Calculated properties

Task: estimate the r2SCAN+D4 result for stishovite (silicon dioxide).
Answer: E_form -2.9 eV atom⁻¹
When SiO2 (P42/mnm) is measured, the formation enthalpy is -3.0207 eV/atom (stishovite, 298 K).

Task: estimate the r²SCAN result for LaRh3C in Pm-3m.
Answer: E_form -0.4 eV atom⁻¹

Task: estimate the r2SCAN+rVV10 result for tetragonal CsBrF2 in P4/mmm.
Answer: E_form -1.9 eV atom⁻¹

Q: What does r²SCAN give for hexagonal tantalum monocarbide in P63/mmc?
A: The E_form is -0.6 eV atom⁻¹.
Experiment gives TaC (rock-salt, Fm-3m) a formation enthalpy of -0.7504 eV/atom (298 K).

Task: estimate the r²SCAN result for orthorhombic lithium tungsten oxide in Pnma.
Answer: E_form -2.3 eV atom⁻¹
Experiment gives Li2WO4 (hexagonal, R-3) a formation enthalpy of -1603.7 kJ/mol (298 K).

Task: estimate the r²SCAN result for NaLuGeO4 in Pnma.
Answer: E_form -2.7 eV atom⁻¹

Task: estimate the HSE06 result for BaCu2O2 in I41/amd.
Answer: E_form -1.4 eV atom⁻¹

Task: estimate the r2SCAN+rVV10 result for rhombohedral PdCa2Te in R-3m.
Answer: E_form -1.1 eV atom⁻¹

Task: estimate the r²SCAN result for trigonal AlBeYSi2 in P3m1.
Answer: E_form -0.3 eV atom⁻¹

Q: What does r2SCAN+rVV10 give for YScCF2 in P3m1?
A: The E_form is -2.7 eV atom⁻¹.

Task: estimate the GGA-PBEsol result for tetragonal In2ZnLu in P4/mmm.
Answer: E_form -0.3 eV atom⁻¹

Q: What does r²SCAN give for trigonal Ga9Ni7 in P-3m1?
A: The E_form is -0.4 eV atom⁻¹.

Task: estimate the r2SCAN+D4 result for tetragonal CuYCl4 in I41/a.
Answer: E_form -2.0 eV atom⁻¹

Q: What does GGA-PBE give for B2 ruthenium monosilicide?
A: The E_form is -0.6 eV atom⁻¹.
In the lab, RuSi (phase not stated) shows a formation enthalpy of -67 kJ/mol (298 K).

Task: estimate the BEEF-vdW result for trigonal Ca6N in P-3m1.
Answer: E_form -0.3 eV atom⁻¹

Q: What does r2SCAN+D4 give for α-germanium monoselenide?
A: The E_form is -0.2 eV atom⁻¹.
In the lab, it shows a formation enthalpy of -50.3 kJ/mol, or -0.261 eV/atom (298.15 K, fluorine combustion calorimetry).

Task: estimate the r²SCAN result for monoclinic HfTl2S3 in P21/m.
Answer: E_form -1.2 eV atom⁻¹

Q: What does r²SCAN give for Si5N7 in P-3?
A: The E_form is -1.2 eV atom⁻¹.

Q: What does r²SCAN give for hexagonal SnIrLa in P-62m?
A: The E_form is -0.9 eV atom⁻¹.

Task: estimate the r²SCAN result for RhAuBi4 in P4/mmm.
Answer: E_form -0.1 eV atom⁻¹

Q: What does HSE06 give for Cu2HgSnS4 in I-42m?
A: The E_form is -0.4 eV atom⁻¹.

Q: What does r²SCAN give for tetragonal SnCa2H2 in I4/mmm?
A: The E_form is -0.7 eV atom⁻¹.

Task: estimate the r²SCAN result for orthorhombic CoYGe2 in Cmcm.
Answer: E_form -0.6 eV atom⁻¹

Q: What does r²SCAN give for trigonal Sr14C38P7 in P-3?
A: The E_form is -0.4 eV atom⁻¹.